{"formula": "A-La2O3", "case": "Y_La-Y_La complex, charge -1, spin 1/2, about C1 symmetry, nucleus: La with 7 O at 2.36 to 2.89 Å, 3.73 Å from the atom with the most spin", "xc": "HSE06", "remark": "the defect's images may have set the spin's place; the isotropic part lacks core polarization", "¹³⁹La isotropic hyperfine coupling constant [MHz]": -15.5, "lanthanum-139 axial hyperfine parameter b (with A∥ = a + 2b) [MHz]": 3.14}